Calculated properties

1. rhombohedral Sc3S2 [R-3m], [0001] axis strained uniaxially by +1.2%: r2SCAN resistivity times mean free path, ρλ (along c) 18.91 10⁻¹⁶ Ω m², energy relative to the unstrained cell 1.104 meV/atom, uniaxial stress, positive in tension 1.477 GPa
2. tetragonal CaPtSi [P4/nmm]: PBEsol resistivity times mean free path, ρλ (along c) 37.62 10⁻¹⁶ Ω m²
3. tetragonal BaAl2Sn2 [I4/mmm]: PBEsol resistivity times mean free path, ρλ (along c) 19.37 10⁻¹⁶ Ω m²
4. Mg2ScZn [P4mm]: r2SCAN resistivity times mean free path, ρλ (along c) 13.10 10⁻¹⁶ Ω m²
5. tetragonal LaNiGe [I41md], constrained to the LaIrGe lattice: r2SCAN resistivity times mean free path, ρλ (along c) 36.06 10⁻¹⁶ Ω m²
6. tetragonal AuInSn [P4/nmm]: r2SCAN resistivity times mean free path, ρλ (along c) 13.81 10⁻¹⁶ Ω m²
7. rhombohedral Ti4Mo [R-3m]: r2SCAN resistivity times mean free path, ρλ (along c) 14.29 10⁻¹⁶ Ω m²
8. tetragonal ZnIn2 [I4/mcm], constrained to the AgIn2 lattice: PBEsol resistivity times mean free path, ρλ (along c) 8.442 10⁻¹⁶ Ω m²
9. tetragonal Ta2NbC2Si [I4mm]: r2SCAN resistivity times mean free path, ρλ (along c) 685.5 10⁻¹⁶ Ω m²
10. tetragonal InSn3 [I4/mmm]: r2SCAN resistivity times mean free path, ρλ (along c) 6.579 10⁻¹⁶ Ω m²
11. trigonal TiTaWRu3 [P3m1]: PBEsol resistivity times mean free path, ρλ (along c) 8.327 10⁻¹⁶ Ω m²
12. HfPdGa [P-6m2]: r2SCAN resistivity times mean free path, ρλ (along c) 5.245 10⁻¹⁶ Ω m²
13. tetragonal BaCuGaSn2 [I4mm]: r2SCAN resistivity times mean free path, ρλ (along c) 31.71 10⁻¹⁶ Ω m²
14. trigonal PtRh2 [P-3m1], constrained to the PtPd2 lattice: PBEsol resistivity times mean free path, ρλ (along c) 4.277 10⁻¹⁶ Ω m²
15. tetragonal SrRuNiSi2 [I-4m2]: r2SCAN resistivity times mean free path, ρλ (along c) 16.62 10⁻¹⁶ Ω m²
16. hexagonal TaVB4 [P6/mmm], 1/1 superlattice: BEEF-vdW resistivity times mean free path, ρλ (along c) 8.013 10⁻¹⁶ Ω m²
17. AlB2-type NbB2 [P6/mmm]: r2SCAN resistivity times mean free path, ρλ (along c) 5.887 10⁻¹⁶ Ω m²
18. hexagonal La2ZnAgGe2 [P-6m2]: r2SCAN resistivity times mean free path, ρλ (along c) 35.99 10⁻¹⁶ Ω m²
19. trigonal Ag2AuSn2 [P3m1], constrained to the Pd2AuSn2 lattice: r2SCAN resistivity times mean free path, ρλ (along c) 17.78 10⁻¹⁶ Ω m²
20. BaZnSi3 [I-4m2], on the lattice of BaZnAl3: PBEsol resistivity times mean free path, ρλ (along c) 22.82 10⁻¹⁶ Ω m²
21. YPt2Al [R-3m]: r2SCAN (remark: doubtful) resistivity times mean free path, ρλ (along c) 15.41 10⁻¹⁶ Ω m²
22. tetragonal SrMgZnGa2 [I-4m2]: r2SCAN resistivity times mean free path, ρλ (along c) 11.12 10⁻¹⁶ Ω m²
23. trigonal CaIn2Sn2 [P-3m1]: PBEsol resistivity times mean free path, ρλ (along c) 46.19 10⁻¹⁶ Ω m²
24. Ta2TiWC2 [P3m1]: PBEsol resistivity times mean free path, ρλ (along c) 71.50 10⁻¹⁶ Ω m²
25. ZnAu [R-3m], 1 + 1 superlattice: PBEsol resistivity times mean free path, ρλ (along c) 8.047 10⁻¹⁶ Ω m²
26. trigonal Au2Al3 [P-3m1], constrained to the Pt2Al3 lattice: r²SCAN+D3(BJ) resistivity times mean free path, ρλ (along c) 17.36 10⁻¹⁶ Ω m²
27. hexagonal MoAl5 [P-62m]: r2SCAN resistivity times mean free path, ρλ (along c) 9.249 10⁻¹⁶ Ω m²
28. tetragonal Y2NiCuC [P4/mmm]: r2SCAN resistivity times mean free path, ρλ (along c) 7.758 10⁻¹⁶ Ω m²
29. trigonal BaLaSi2Ge2 [P-3m1], constrained to the BaLaAl2Ge2 lattice: r2SCAN resistivity times mean free path, ρλ (along c) 31.34 10⁻¹⁶ Ω m²
30. tetragonal RhRu2Al3 [P4/mmm]: PBEsol resistivity times mean free path, ρλ (along c) 10.10 10⁻¹⁶ Ω m²
31. rhombohedral Sc2InS [R3m]: r2SCAN resistivity times mean free path, ρλ (along c) 35.61 10⁻¹⁶ Ω m²
32. tetragonal HfCdZn [P4/nmm], constrained to the HfAgZn lattice: PBEsol resistivity times mean free path, ρλ (along c) 20.27 10⁻¹⁶ Ω m²